{"compound": "Y2MgCu16", "space_group": "R3m, rhombohedral", "method": "DFT (r2SCAN)", "volume [Å³ per atom]": 14}
{"compound": "Sr2Rh5As4", "space_group": "Fmmm, orthorhombic", "method": "DFT (r2SCAN)", "nearest neighbours (Rh–As) [Å]": 2.46, "nearest neighbours (Sr–As) [Å]": 3.28}